Calculations on a bilayer with WS$_2$ on top of In2Se3-oct with r2SCAN+rVV10 with HSE06 band edges yield an electron barrier from the lower sheet into the upper of 1.45 eV.
With r²SCAN, we obtain for the Lu/InGaAs$_2$(001) metal-semiconductor junction an interface energy of -3.78 J/m².
Calculations on the cuprite Cu$_2$O(110)/rhombohedral RbSmO$_2$(10$\bar{1}$4) interface, fit 2 with r2SCAN+rVV10 yield a work of separation of 1.51 J/m², a shortest distance across of 1.84 Å and an interface dipole of 2.13 eV.
Calculations on the rhombohedral RbTmS$_2$(0001)/tetragonal CuGaSe$_2$(101) interface with r2SCAN+rVV10 yield a work of separation of 0.251 J/m², a shortest distance across of 3.33 Å and an interface dipole of -2.84 eV.
With r2SCAN+rVV10, we obtain for the cubic ZrO$_2$(110)/orthorhombic K$_2$PtS$_2$(001) interface a work of separation of 0.705 J/m², a shortest distance across of 2.46 Å and an interface dipole of 2.20 eV.
Calculations on the cubic CoSi$_2$(111)/monoclinic Nb$_2$O$_5$(100) interface with r2SCAN+rVV10 yield a shortest distance across of 1.72 Å and an interface dipole of 0.232 eV.
Calculations on the tetragonal AlGaAs$_2$(100) [zincblende (110)]/orthorhombic Ca$_2$SnO$_4$(101) interface with r2SCAN+rVV10 yield a work of separation of 1.36 J/m², a shortest distance across of 1.76 Å and an interface dipole of 1.82 eV.
With HSE06 with r2SCAN's spin-orbit shift, we obtain for Mo0.75W0.25Te2 on WSSe a theoretical lower sheet's gap of 1.90 eV and a theoretical upper sheet's gap of 1.33 eV.
Calculations on cubic GeTe(110) deposited on rhombohedral Sr$_3$P$_2$O$_8$(01$\bar{1}$2) with r2SCAN+rVV10 with HSE06 band edges yield a valence offset (film less substrate) of 3.80 eV and a conduction offset (film less substrate) of -3.46 eV.
With r2SCAN+rVV10, we obtain for I-42m Cu2CdSiTe4(103) on Fd-3m Si(100), fit 2 a shortest distance across of 2.20 Å and an interface dipole of -0.464 eV.
Calculations on the junction between LaScO$_3$ and Bi$_{0.5}$La$_{0.5}$ScO$_3$, coherently strained to (001)-oriented GdScO$_3$ with a dielectric-dependent hybrid with spin–orbit coupling (remark: this method failed a lab check: barrier for electrons) yield an electron barrier from the first layer into the second of -1.62 eV.
Calculations on the bcc Li(110)/orthorhombic CaTi$_2$O$_4$(001) interface with r2SCAN+rVV10 yield a work of separation of 1.50 J/m², a shortest distance across of 1.87 Å and a contact potential of 0.326 eV.
With r2SCAN+rVV10, we obtain for the fcc Al(110)/cubic KMgF$_3$(110) interface, fit 3 (remark: this method failed a lab check: work of separation) a work of separation of 0.888 J/m².
With r2SCAN+rVV10 with HSE06 band edges, we obtain for Im-3m Nb(110) on F-43m BeS(110) (remark: this method failed a lab check: a barrier's change between two metals on one substrate) an electron barrier of 1.18 eV and a hole barrier of 2.90 eV.
Calculations on Zn0.375Cd0.625S0.0625Se0.9375/AlAs0.5Sb0.5 on ZnS0.25Te0.75(110) with HSE06 with spin–orbit coupling yield a hole barrier from the first layer into the second of -0.994 eV, a theoretical first layer's gap of 1.66 eV and a theoretical second layer's gap of 1.56 eV.
Calculations on rhombohedral RbHoO$_2$(0001) deposited on orthorhombic GeSe(100) with r2SCAN+rVV10 with HSE06 band edges (remark: 4f levels left out) yield a valence offset (film less substrate) of 0.331 eV and a conduction offset (film less substrate) of 4.06 eV.
With GGA-PBEsol, we obtain for rock-salt titanium(III) nitride in Fm$\bar{3}$m a magnetic moment of 0.00 μB/atom.
With r2SCAN+rVV10 with HSE06 band edges, we obtain for F-43m BeTe(110) on Pnnm RuAs2(010) a valence offset (film less substrate) of 0.549 eV and a conduction offset (film less substrate) of 1.93 eV.
With r2SCAN+rVV10 with HSE06 band edges, we obtain for the monoclinic Nb$_2$Se(001)/rhombohedral Al$_2$O$_3$(01$\bar{1}$2) contact (remark: this method failed a lab check: a barrier's change between two metals on one substrate) an electron barrier of 3.51 eV and a hole barrier of 4.68 eV.
Experimentally, SrCoO3 (Pm-3m) has a density of 5.605 g/cm³ (perovskite, from unit-cell volume). With r²SCAN, we obtain for cubic perovskite SrCoO3 in Pm-3m a density of 5.88 g/cm³, an energy above competing phases of 95 meV/atom, a cohesive energy of 4.95 eV/atom and a states at Fermi level of 0.52 per eV per atom.
Calculations on P63mc BeO(11-20) on P212121 Ag2SiO3(001) with r2SCAN+rVV10 with HSE06 band edges yield a valence offset (film less substrate) of -1.81 eV and a conduction offset (film less substrate) of 5.77 eV.
Calculations on CoSi2 on Ge(110) with r²SCAN yield an interface energy of 1.35 J/m².
Calculations on hexagonal CaAgP(10$\bar{1}$0) deposited on cubic Ge(111) with r2SCAN+rVV10 with HSE06 band edges yield a valence offset (film less substrate) of 0.143 eV and a conduction offset (film less substrate) of -0.386 eV.
Calculations on the monoclinic Ni$_3$Sn$_4$(100)/monoclinic Bi$_2$Se$_3$O$_{10}$(110) contact with r2SCAN+rVV10 with HSE06 band edges (remark: this method failed a lab check: a barrier's change between two metals on one substrate) yield an electron barrier of 1.29 eV and a hole barrier of 3.40 eV.
With r2SCAN+rVV10 with HSE06 band edges, we obtain for a bilayer with WSe$_2$ on top of MoTeS an electron barrier from the lower sheet into the upper of 1.18 eV.
Calculations on Fm-3m VN(100) on Fm-3m Co2MnGe(100) with r2SCAN+rVV10 yield a work of separation of 4.79 J/m², a shortest distance across of 1.88 Å and a contact potential of -0.407 eV.
With r2SCAN+rVV10, we obtain for R-3m CuInO2(11-20) on Pca21 Bi2MoO6(110) a work of separation of 1.06 J/m², a shortest distance across of 2.10 Å and an interface dipole of -0.146 eV.
With r2SCAN+rVV10, we obtain for Fd-3m Lu2Ti2O7(110) on Pnma SrV2O6(001) a work of separation of 0.971 J/m², a shortest distance across of 2.15 Å and an interface dipole of 0.0648 eV.
With a dielectric-dependent hybrid with spin–orbit coupling, we obtain for the junction between NaTaO$_3$ and LaScO$_3$, coherently strained to (001)-oriented SmScO$_3$ (remark: this method failed a lab check: barrier for electrons) an electron barrier from the first layer into the second of 2.26 eV.
Calculations on orthorhombic PtO$_2$(100) deposited on tetragonal Ga$_2$AsP(112) [zincblende (110)] with r2SCAN+rVV10 with HSE06 band edges yield a valence offset (film less substrate) of -0.625 eV and a conduction offset (film less substrate) of -0.272 eV.
With r2SCAN+rVV10, we obtain for the cubic Ir(111)/trigonal SrZn$_2$P$_2$(0001) interface a shortest distance across of 2.43 Å and an interface dipole of 1.51 eV.
With r2SCAN+rVV10, we obtain for the cubic YB$_{12}$(100)/tetragonal TlAlF$_4$(001) interface (remark: this method failed a lab check: work of separation) a work of separation of 0.414 J/m².